DFT results

- cubic RuNiAl$_{2}$ (Fm$\bar{3}$m, cubic): PBE electronic density of states near the Fermi level (within about 0.4 eV) 0.376 states/eV per atom
- tetragonal NbSiAs (P4/nmm, tetragonal), V$_{\mathrm{Nb}}$ (q = 0), supercell of 24 atoms: PBEsol electronic density of states near the Fermi level (within about 0.4 eV) 0.278 states/eV per atom
- Ba3TaTi2O9 (P-3m1): PBEsol electronic density of states near the Fermi level (within about 0.4 eV) 0.203 states/eV per atom
- orthorhombic TiSi (Cmmm, orthorhombic): PW91 electronic density of states near the Fermi level (within about 0.4 eV) 0.596 states/eV per atom
- rhombohedral AlBNSb (R3m, rhombohedral), Zn$_{\mathrm{Al}}$, 14.3% Zn substitution: WC electronic density of states near the Fermi level (within about 0.4 eV) 0.112 states/eV per atom
- BeGePAs (R3m), neutral As vacancy, 28-atom cell: PBEsol electronic density of states near the Fermi level (within about 0.4 eV) 0.137 states/eV per atom
- PtBiTe (P213), Br substituting for Te, 1 in 8: PBEsol electronic density of states near the Fermi level (within about 0.4 eV) 0.441 states/eV per atom
- hexagonal MgPb$_{2}$ (P$\bar{6}$m2, hexagonal), Au$_{\mathrm{Mg}}$, 12.5% Au substitution: PBEsol (remark: doubtful) electronic density of states near the Fermi level (within about 0.4 eV) 0.392 states/eV per atom
- trigonal La$_{2}$MgIn$_{9}$ (P$\bar{3}$m1, trigonal): PBE electronic density of states near the Fermi level (within about 0.4 eV) 0.522 states/eV per atom
- Pd6GeSi2 (P31m), neutral Pd vacancy (11-fold site), 27-atom cell: r2SCAN electronic density of states near the Fermi level (within about 0.4 eV) 0.220 states/eV per atom
- orthorhombic CoCuSi$_{2}$ (Pmc2$_{1}$, orthorhombic), Pd$_{\mathrm{Co}}$, 1 in every 8 substituted: optB86b-vdW electronic density of states near the Fermi level (within about 0.4 eV) 0.316 states/eV per atom
- Ba3CaRu2O9 (P-3m1), neutral Ba vacancy (site 2 of 2), 30-atom cell: AM05 (remark: doubtful) electronic density of states near the Fermi level (within about 0.4 eV) 0.527 states/eV per atom
- Pd4Ni2Ge3 (Amm2): PBEsol (remark: doubtful: the k-mesh, or the interpolation on it, may be too coarse) electronic density of states near the Fermi level (within about 0.4 eV) 0.303 states/eV per atom
- orthorhombic Ta$_{2}$WTiSi$_{4}$ (Pmm2, orthorhombic), Nb$_{\mathrm{Ta}}$ (next to 6 Si, 2 Ta and 4 W), 1 in every 8 substituted: r2SCAN electronic density of states near the Fermi level (within about 0.4 eV) 0.444 states/eV per atom
- monoclinic Ti$_{4}$AlSi$_{3}$ (Pm, monoclinic): PBEsol electronic density of states near the Fermi level (within about 0.4 eV) 0.501 states/eV per atom
- Sr2HfRuO6 (I4/m, No. 87), Pb atom occupying a Sr lattice site (PbSr), 1 in 6: PBE electronic density of states near the Fermi level (within about 0.4 eV) 0.287 states/eV per atom, spin polarization around the Fermi energy -68.77 %, net spin magnetization integrated over the cell 5.999 μB, maximum spin magnetic moment on a single atom 1.337 μB